Simulation summary

formula	space group	system	functional	remark	result
MgSiAs2O8	Amm2, no. 38	-	r²SCAN	-	a-axis length 5.798 Å; lattice parameter b 6.396 Å; lattice parameter c 7.230 Å
OsO2	P42/mnm	Ta substituting for Os, 1 in 8	PET-MAD-S 1.6 (machine-learned potential)	-	ΔE_sub -5.1 eV
Sb2Se2Te	-	Si dopant on a Sb site (next to 6 Se) in a sheet, doped with 7.14% silicon, biaxially strained in-plane by -1.6%	PW91	doubtful	M_tot per cell 0.498 μB; highest spin moment of any atom 0.074 μB
InAlO3(11-20) slab	R3c, no. 161	10.3 Å thin film	HSE06@PBE	-	conduction band minimum below the vacuum level 4.5 eV